Simulation summary

VLa3O6(110) (space group Cmc21, orthorhombic), top layer O, then La, O and V
functional: r2SCAN+U
energy of occupied surface states above the valence band maximum: 0.10 eV
offset of the empty surface band minimum below the bulk CBM: 0.23 eV
isotropic surface stress f (tensile positive): -0.1 N/m

Co2Fe0.75Mn0.25Al (space group Fm-3m), random alloy
functional: DFT-r2SCAN
mixing enthalpy ΔH_mix: -3.5 meV atom⁻¹
interaction parameter Ω: -0.076 eV per shared site
net spin moment ms: 1.21 Bohr magnetons per atom
density: 7.34 g cm⁻³
(V − V_Vegard)/V_Vegard: 0.0 %